Simulation summary

HSE06 run on Ru2CrGe in Fm-3m, (111) surface, ending in half a plane of Ru over Ge, from the bulk band edges finished: ionization energy = 4.0 eV
HSE06 run on O2Sn3Sr9 in P-3m1, trigonal, (0001)-oriented surface, Sr3Sn-terminated, with O, Sr3Sn and O beneath, from the bulk band edges finished: ionization energy = 3.5 eV
HSE06 run on C12H8Hg2I4N6 in P-1, triclinic, (111)-oriented surface, terminated by I (out of C2N2I), with I beneath, from the bulk band edges finished: ionization energy = 7.2 eV
r2SCAN run on orthorhombic perovskite F3MgNa, (100)-oriented surface, terminated by 2 F, with Na beneath, from the bulk band edges finished: ionization energy = 9.4 eV
r²SCAN+U run on MoO6Si2 in C2/c, monoclinic, (110)-oriented surface, O-terminated, with MoO beneath, from the bulk band edges finished: ionization energy = 5.6 eV
HSE06 run on MgBeSi2P4 in I-4, (101) surface, ending in Mg over P and Si, from the bulk band edges finished: ionization energy = 5.2 eV
HSE06 run on Ba3O12SrTi4 in I4mm, tetragonal, (100)-oriented surface, terminated by a half layer of Ti4O8, with Ba3SrO4 beneath, from the bulk band edges finished: ionization energy = 6.5 eV
r²SCAN+rVV10 run on AgBaSe3Y in Cmcm, orthorhombic, (011)-oriented surface, Ag-terminated, with Se beneath, from the bulk band edges finished: ionization energy = 5.4 eV
HSE06 run on CdSe4Zn3 in P-4m2, tetragonal, (001)-oriented surface, terminated by a half layer of Zn, with Se, Zn, Se and Zn beneath, from the bulk band edges finished: ionization energy = 6.0 eV
r²SCAN+rVV10 run on AsIn2P in P-4m2, tetragonal, (100)-oriented surface, InAs-terminated, with InP beneath, from the bulk band edges finished: ionization energy = 5.2 eV
r2SCAN run on Sr2ZnHfS5 in Cmc21, (010) surface, ending in half a plane of S over Zn, S, Sr, Sr, S, S and Hf, from the bulk band edges finished: ionization energy = 6.5 eV
HSE06 run on AgFSrTe in P4/nmm, tetragonal, (101)-oriented surface, Te-terminated, with AgF beneath, from the bulk band edges finished: ionization energy = 5.5 eV
r2SCAN run on F6K2Ti in P-3m1, trigonal, (10-10)-oriented surface, K-terminated, with F beneath, from the bulk band edges finished: ionization energy = 7.9 eV
r²SCAN+rVV10 run on Sb2SeS2 in R-3m, (10-14) surface, ending in Sb over S, from the bulk band edges finished: ionization energy = 4.9 eV
r2SCAN run on K2NiF4-type F4MgRb2 in I4/mmm, tetragonal, (001)-oriented surface, RbF-terminated, with MgF2 beneath, from the bulk band edges finished: ionization energy = 6.4 eV
HSE06 run on InAsO4·H2O in P-1, triclinic, (010)-oriented surface, O-terminated, with H beneath, from the bulk band edges finished: ionization energy = 8.3 eV
r2SCAN run on Sr4AlNbO8 in P21/c, (001) surface, ending in Sr over O, from the bulk band edges finished: ionization energy = 3.5 eV
r²SCAN+rVV10 run on chalcopyrite AlCuTe2, (101)-oriented surface, Cu-terminated, with Te beneath, from the bulk band edges finished: ionization energy = 4.9 eV
HSE06 run on Cu2UO2(PO4)2 in C2/m, (001) surface, ending in half a plane of Cu over O, from the bulk band edges finished: ionization energy = 8.3 eV
HSE06 run on kesterite-type Ag2GeS4Zn, (112)-oriented surface, S-terminated, with 2 S beneath, from the bulk band edges finished: ionization energy = 6.9 eV
r2SCAN run on O6RhSr4 in R-3c, rhombohedral, (02-21)-oriented surface, terminated by O (out of Sr2O2), with Sr2Rh beneath, from the bulk band edges finished: ionization energy = 3.1 eV
HSE06 run on CuNiO2 in C2/m, monoclinic, (110)-oriented surface, O-terminated, with CuNi beneath, from the bulk band edges finished: ionization energy = 7.6 eV
r²SCAN+U+rVV10 run on Fe3(PO4)2·8H2O in C2/m, (010) surface, ending in 2 H over 2 O and 2 H, from the bulk band edges finished: ionization energy = 4.3 eV
r²SCAN+rVV10 run on C22H18CuN10O14S4 in P-1, triclinic, (001)-oriented surface, terminated by O (out of OH), with H, N, O (out of ON), O, a half layer of C, C, N (out of NH), a half layer of C, O, CO, ONH, CO (out of COH) and C beneath, from the bulk band edges finished: ionization energy = 6.9 eV